Calculated properties

Q: What does DFT (r2SCAN) give for a neutral oxygen monovacancy (VO) in HgZr(BO3)2 [R-3, no. 148]?
A: The change in total supercell magnetisation on introducing a vacancy is 0.00 μB.

Q: What does r2SCAN+rVV10 give for EuBi6Ge5Te15 [P31m, no. 157] (remark: the magnetic order is undecided)?
A: The maximum on-site magnetic moment is 6.84 μB, the spontaneous magnetization is 0.09 T and the energy by which FM order is favored over the best competing order is 0.0 meV per magnetic atom.

Task: estimate the r2SCAN+rVV10 result for NaC7Bi3 [P6/m, no. 175].
Answer: elastic shear modulus 43 GPa and elastic modulus 107 GPa

Q: What does DFT (r2SCAN) give for CsIn8As7Te2 [P-4m2, no. 115]?
A: The net spin moment is 0.00 Bohr magnetons per atom.

Q: What does DFT (r2SCAN) give for a (0001)-oriented surface of Ba3Ir2O9 [R-3m, no. 166] (on: anion)?
A: The H adsorption energy at an anion site is -0.97 eV.

Q: What does the study of doping limits (r2SCAN, against HSE06's band edges) give for Rb3Ta5O14 [P-62m, no. 189]?
A: The p-type pinning level E_pin − E_VBM is 1.74 eV and the n-type doping limit below the conduction band minimum is 0.33 eV.

Task: estimate the DFT (PBEsol) result for YNb27V26C54 [P-3m1, no. 164].
Answer: net spin moment 0.00 Bohr magnetons per atom

Task: estimate the r2SCAN+rVV10 result for LiCuCdSiSe4 [Pc].
Answer: calculated density 4.75 g cm⁻³, decomposition energy (negative if stable) 4 meV atom⁻¹ and energy of cohesion 3.54 eV/atom